## tetragonal Ca1 Pd5 Se1 (P4/mmm)
DFT (r2SCAN) results
volume per atom: 17.1 Å³ per atom

## rhombohedral Cu3 In1 O2 (R-3m), under an applied pressure of 10 GPa
PET-OMAD-S (machine-learned potential) results
remark: without LO-TO splitting
ω_max(Γ): 610 cm-1

## CuAu-ordered Ga0.5Al0.5N
PET-MAD-S 1.6+D3(BJ) (machine-learned potential) results
volume per atom: 10.8 Å³ per atom

## otavite (CdCO3) (R-3c), +1.5% biaxial (10-10) strain at constant perpendicular cell length
DFT (r2SCAN) results
strain energy Es: 3.095 meV atom⁻¹
mean in-plane stress (negative in compression): 3.225 GPa